Calculations on Zn0.3125Cd0.6875Te/Zn0.25Cd0.3125Mg0.4375Te on Zn0.375Cd0.625Te(001) with HSE06 + SOC yield an electron barrier from Zn0.3125Cd0.6875Te into Zn0.25Cd0.3125Mg0.4375Te of 0.356 eV, a hole barrier from Zn0.3125Cd0.6875Te into Zn0.25Cd0.3125Mg0.4375Te of 0.323 eV, a theoretical energy gap of Zn0.3125Cd0.6875Te of 1.40 eV and a theoretical energy gap of Zn0.25Cd0.3125Mg0.4375Te of 2.08 eV.
Calculations on the junction between Si0.90625Sn0.09375 and Si0.53125Ge0.46875, pseudomorphic on Si0.5Ge0.5(001) with HSE06 + SOC yield an electron barrier from Si0.90625Sn0.09375 into Si0.53125Ge0.46875 of 0.217 eV, a hole barrier from Si0.90625Sn0.09375 into Si0.53125Ge0.46875 of -0.101 eV, a theoretical energy gap of Si0.90625Sn0.09375 of 0.839 eV and a theoretical energy gap of Si0.53125Ge0.46875 of 0.955 eV.
With a dielectric-dependent hybrid + SOC, we obtain for BaGeO3/KNbO3 on KNbO3(001) (remark: this method failed a lab check: barrier for electrons) an electron barrier from BaGeO3 into KNbO3 of 1.04 eV.
Calculations on BaHf0.5Ge0.5O3/BaSn0.5Ti0.5O3 on Ba0.5Pb0.5Sn0.5Ti0.5O3(001) with a dielectric-dependent hybrid + SOC (remark: this method failed a lab check: barrier for electrons) yield an electron barrier from BaHf0.5Ge0.5O3 into BaSn0.5Ti0.5O3 of -1.38 eV.
With HSE06 + SOC, we obtain for the junction between GaAs and AlAs0.6875P0.3125, pseudomorphic on GaAs(110) an electron barrier from GaAs into AlAs0.6875P0.3125 of -0.00755 eV, a hole barrier from GaAs into AlAs0.6875P0.3125 of 0.686 eV, a theoretical energy gap of GaAs of 1.30 eV and a theoretical energy gap of AlAs0.6875P0.3125 of 1.98 eV.
With HSE06 + SOC, we obtain for the junction between In0.25Al0.5625Ga0.1875As and GaSb, pseudomorphic on InAs0.25P0.75(001) an electron barrier from In0.25Al0.5625Ga0.1875As into GaSb of 0.291 eV, a hole barrier from In0.25Al0.5625Ga0.1875As into GaSb of -0.970 eV, a theoretical energy gap of In0.25Al0.5625Ga0.1875As of 1.37 eV and a theoretical energy gap of GaSb of 0.694 eV.
With a dielectric-dependent hybrid + SOC, we obtain for the junction between NaNb0.5Sb0.5O3 and KTa0.5Nb0.5O3, pseudomorphic on SrTiO3(001) (remark: this method failed a lab check: barrier for electrons) an electron barrier from NaNb0.5Sb0.5O3 into KTa0.5Nb0.5O3 of -0.941 eV.
Calculations on the junction between CdSe and ZnTe, pseudomorphic on CdSe0.75Te0.25(110) with HSE06 + SOC yield an electron barrier from CdSe into ZnTe of 1.22 eV, a hole barrier from CdSe into ZnTe of -0.765 eV, a theoretical energy gap of CdSe of 1.27 eV and a theoretical energy gap of ZnTe of 1.73 eV. Experimentally, the interface of ZnTe with CdSe has a conduction band offset of 1.35 eV (ZnTe's edge is the higher, film) and a valence band offset of 0.64 eV (ZnTe's edge is the higher, film).
With HSE06 + SOC, we obtain for MgS/Al0.6875Ga0.3125As on Ge(110) (remark: this method failed a lab check: barrier for electrons) an electron barrier from MgS into Al0.6875Ga0.3125As of -0.0965 eV.
Calculations on the junction between Si and Si0.1875Ge0.8125, pseudomorphic on Si0.75Ge0.25(110) with HSE06 + SOC yield an electron barrier from Si into Si0.1875Ge0.8125 of 0.302 eV, a hole barrier from Si into Si0.1875Ge0.8125 of -0.753 eV, a theoretical energy gap of Si of 1.05 eV and a theoretical energy gap of Si0.1875Ge0.8125 of 0.601 eV.
With HSE06 + SOC, we obtain for the junction between InAs0.5P0.5 and In0.1875Al0.8125As, pseudomorphic on InP(001) an electron barrier from InAs0.5P0.5 into In0.1875Al0.8125As of 0.710 eV, a hole barrier from InAs0.5P0.5 into In0.1875Al0.8125As of 0.209 eV, a theoretical energy gap of InAs0.5P0.5 of 0.834 eV and a theoretical energy gap of In0.1875Al0.8125As of 1.75 eV.
With HSE06 + SOC, we obtain for Si0.6875Ge0.3125/Si0.15625Ge0.84375 on Si(110) an electron barrier from Si0.6875Ge0.3125 into Si0.15625Ge0.84375 of 0.0723 eV, a hole barrier from Si0.6875Ge0.3125 into Si0.15625Ge0.84375 of -0.558 eV, a theoretical energy gap of Si0.6875Ge0.3125 of 0.848 eV and a theoretical energy gap of Si0.15625Ge0.84375 of 0.362 eV.
With HSE06 + SOC, we obtain for the junction between InP and MgSe0.9375Te0.0625, pseudomorphic on InP(110) (remark: this method failed a lab check: barrier for electrons) an electron barrier from InP into MgSe0.9375Te0.0625 of 0.755 eV.
Calculations on the junction between GaSb and In0.5Al0.5As0.875Sb0.125, pseudomorphic on GaSb(001) with HSE06 + SOC yield an electron barrier from GaSb into In0.5Al0.5As0.875Sb0.125 of -0.311 eV, a hole barrier from GaSb into In0.5Al0.5As0.875Sb0.125 of 0.591 eV, a theoretical energy gap of GaSb of 0.589 eV and a theoretical energy gap of In0.5Al0.5As0.875Sb0.125 of 0.869 eV.
With HSE06 + SOC, we obtain for the junction between AlAs0.125Sb0.875 and GaSb, pseudomorphic on GaAs0.0625Sb0.9375(001) an electron barrier from AlAs0.125Sb0.875 into GaSb of -0.350 eV, a hole barrier from AlAs0.125Sb0.875 into GaSb of -0.527 eV, a theoretical energy gap of AlAs0.125Sb0.875 of 1.49 eV and a theoretical energy gap of GaSb of 0.610 eV.
With HSE06 + SOC, we obtain for the junction between InAs0.625P0.375 and In0.8125Al0.1875As, pseudomorphic on InAs0.625P0.375(001) an electron barrier from InAs0.625P0.375 into In0.8125Al0.1875As of 0.0781 eV, a hole barrier from InAs0.625P0.375 into In0.8125Al0.1875As of -0.0391 eV, a theoretical energy gap of InAs0.625P0.375 of 0.672 eV and a theoretical energy gap of In0.8125Al0.1875As of 0.711 eV.
With a dielectric-dependent hybrid + SOC, we obtain for the junction between LaGa0.75Lu0.25O3 and K0.5Ag0.5TaO3, pseudomorphic on BaTiO3(001) (remark: this method failed a lab check: barrier for electrons) an electron barrier from LaGa0.75Lu0.25O3 into K0.5Ag0.5TaO3 of -2.39 eV.
With a dielectric-dependent hybrid + SOC, we obtain for the junction between Sr0.5Ca0.5SnO3 and Sr0.5Pb0.5ZrO3, pseudomorphic on NdScO3(001) (remark: this method failed a lab check: barrier for electrons) an electron barrier from Sr0.5Ca0.5SnO3 into Sr0.5Pb0.5ZrO3 of 1.18 eV.
With HSE06 + SOC, we obtain for the junction between In0.4375Ga0.5625As and In0.4375Al0.5Ga0.0625As0.25P0.75, pseudomorphic on In0.375Al0.625As(001) an electron barrier from In0.4375Ga0.5625As into In0.4375Al0.5Ga0.0625As0.25P0.75 of 0.592 eV, a hole barrier from In0.4375Ga0.5625As into In0.4375Al0.5Ga0.0625As0.25P0.75 of 0.534 eV, a theoretical energy gap of In0.4375Ga0.5625As of 0.719 eV and a theoretical energy gap of In0.4375Al0.5Ga0.0625As0.25P0.75 of 1.84 eV.
With HSE06 + SOC, we obtain for Al0.25Ga0.75As/In0.1875Ga0.8125P on In0.1875Ga0.8125P(001) an electron barrier from Al0.25Ga0.75As into In0.1875Ga0.8125P of 0.0153 eV, a hole barrier from Al0.25Ga0.75As into In0.1875Ga0.8125P of 0.469 eV, a theoretical energy gap of Al0.25Ga0.75As of 1.72 eV and a theoretical energy gap of In0.1875Ga0.8125P of 2.20 eV.
With HSE06 + SOC, we obtain for the junction between In0.25Al0.75Sb and AlSb, pseudomorphic on AlSb(001) an electron barrier from In0.25Al0.75Sb into AlSb of 0.00822 eV, a hole barrier from In0.25Al0.75Sb into AlSb of 0.185 eV, a theoretical energy gap of In0.25Al0.75Sb of 1.35 eV and a theoretical energy gap of AlSb of 1.54 eV.
Calculations on Ba0.5Sr0.5HfO3/La0.5Bi0.5In0.5Y0.5O3 on La0.5Bi0.5In0.5Y0.5O3(001) with a dielectric-dependent hybrid + SOC (remark: this method failed a lab check: barrier for electrons) yield an electron barrier from Ba0.5Sr0.5HfO3 into La0.5Bi0.5In0.5Y0.5O3 of -0.804 eV.
With HSE06 + SOC, we obtain for the junction between Al0.875Ga0.125As0.375Sb0.625 and AlAs0.25Sb0.75, pseudomorphic on AlAs0.25Sb0.75(001) an electron barrier from Al0.875Ga0.125As0.375Sb0.625 into AlAs0.25Sb0.75 of 0.0466 eV, a hole barrier from Al0.875Ga0.125As0.375Sb0.625 into AlAs0.25Sb0.75 of 0.0295 eV, a theoretical energy gap of Al0.875Ga0.125As0.375Sb0.625 of 1.40 eV and a theoretical energy gap of AlAs0.25Sb0.75 of 1.47 eV.
With HSE06 + SOC, we obtain for the junction between GaAs0.75Sb0.25 and AlAs0.5625Sb0.4375, pseudomorphic on In0.8125Ga0.1875P(001) an electron barrier from GaAs0.75Sb0.25 into AlAs0.5625Sb0.4375 of 0.371 eV, a hole barrier from GaAs0.75Sb0.25 into AlAs0.5625Sb0.4375 of 0.303 eV, a theoretical energy gap of GaAs0.75Sb0.25 of 0.789 eV and a theoretical energy gap of AlAs0.5625Sb0.4375 of 1.46 eV.